1. Pnma ThSe2(001) on P-3m1 SrMg2As2(0001): r2SCAN+rVV10 with HSE06 band edges VBM of ThSe2 relative to SrMg2As2 -0.193 eV, CBM of ThSe2 relative to SrMg2As2 -1.00 eV
2. AlSb(110) (F-43m)/Si(110) (Fd-3m) heterojunction: r2SCAN+rVV10 with HSE06 band edges VBM of AlSb relative to Si -0.270 eV, CBM of AlSb relative to Si 0.168 eV
3. R-3m AgScO2(0001) on Ibam SiS2(100): r2SCAN+rVV10 with HSE06 band edges VBM of AgScO2 relative to SiS2 2.69 eV, CBM of AgScO2 relative to SiS2 2.33 eV
4. ZrS2(0001) (P-3m1)/DyNiSb(100) (F-43m) heterojunction, fit 2: r2SCAN+rVV10 with HSE06 band edges (remark: 4f levels left out) VBM of ZrS2 relative to DyNiSb -1.37 eV, CBM of ZrS2 relative to DyNiSb -0.134 eV
5. Si(111) (Fd-3m)/Ag3PS4(010) (Pmn21) heterojunction: r2SCAN+rVV10 with HSE06 band edges VBM of Si relative to Ag3PS4 0.456 eV, CBM of Si relative to Ag3PS4 -0.725 eV
6. SiC(110) (F-43m)/Y2O3(110) (Ia-3) heterojunction: r2SCAN+rVV10 with HSE06 band edges VBM of SiC relative to Y2O3 2.31 eV, CBM of SiC relative to Y2O3 -1.15 eV
7. ZrO2(110) (Fm-3m)/MnTiO3(01-12) (R-3) heterojunction: r2SCAN+rVV10 with HSE06 band edges VBM of ZrO2 relative to MnTiO3 -1.62 eV, CBM of ZrO2 relative to MnTiO3 0.0231 eV
8. Bi2Al4O9(100) (Pbam)/MgAl2O4(110) (Fd-3m) heterojunction: r2SCAN+rVV10 with HSE06 band edges VBM of Bi2Al4O9 relative to MgAl2O4 0.988 eV, CBM of Bi2Al4O9 relative to MgAl2O4 -2.42 eV
9. ZrO2(100) (Pca21)/AgTcO4(001) (I41/a) heterojunction: r2SCAN+rVV10 with HSE06 band edges VBM of ZrO2 relative to AgTcO4 -0.327 eV, CBM of ZrO2 relative to AgTcO4 2.66 eV
10. R-3m RbLuS2(10-11) on Fd-3m Si(100): r2SCAN+rVV10 with HSE06 band edges VBM of RbLuS2 relative to Si -1.72 eV, CBM of RbLuS2 relative to Si 0.394 eV
11. Si3N4(10-10) (P31c)/YScO3(100) (Pnma) heterojunction, fit 2: r2SCAN+rVV10 with HSE06 band edges VBM of Si3N4 relative to YScO3 1.71 eV, CBM of Si3N4 relative to YScO3 1.55 eV
12. ScAlN2(010) (Pmc21) [wurtzite (10-10)]/Ba2CaWO6(112) (I4/m) heterojunction: r2SCAN+rVV10 with HSE06 band edges VBM of ScAlN2 relative to Ba2CaWO6 2.38 eV, CBM of ScAlN2 relative to Ba2CaWO6 2.34 eV
13. Fm-3m Mg2Si(111) on I-42d CaGeN2(001): r2SCAN+rVV10 with HSE06 band edges VBM of Mg2Si relative to CaGeN2 1.88 eV, CBM of Mg2Si relative to CaGeN2 -1.59 eV
14. P63mc ZnO(11-20) on I41/a SrMoO4(001): r2SCAN+rVV10 with HSE06 band edges VBM of ZnO relative to SrMoO4 1.40 eV, CBM of ZnO relative to SrMoO4 -1.26 eV
15. CaO(100) (Fm-3m)/BaSe3(001) (P-421m) heterojunction: r2SCAN+rVV10 with HSE06 band edges VBM of CaO relative to BaSe3 0.853 eV, CBM of CaO relative to BaSe3 4.31 eV
16. Zn3Mo2O9(001) (P21/m)/AgCl(111) (Fm-3m) heterojunction: r2SCAN+rVV10 with HSE06 band edges VBM of Zn3Mo2O9 relative to AgCl -1.05 eV, CBM of Zn3Mo2O9 relative to AgCl 0.999 eV